First-principles data

| Compound | Space group | Functional | Result |
|---|---|---|---|
| MgZrIr<sub>2</sub> | P4/mmm, #123 | r2SCAN meta-GGA | ρλ along the worst axis 41.0 ×10⁻¹⁶ Ω m² |
| CrMnIr<sub>6</sub> | P4/mmm, #123 | r2SCAN meta-GGA | ρλ along the worst axis 9.79 ×10⁻¹⁶ Ω m²; spin polarisation of the current 18 % |
| BaAl<sub>2</sub> | C2/m, #12 | r2SCAN meta-GGA | ρλ along the worst axis 42.2 ×10⁻¹⁶ Ω m² |
| YNb<sub>6</sub>Sn<sub>6</sub> | Immm, #71 | r2SCAN meta-GGA | ρλ along the worst axis 45.3 ×10⁻¹⁶ Ω m² |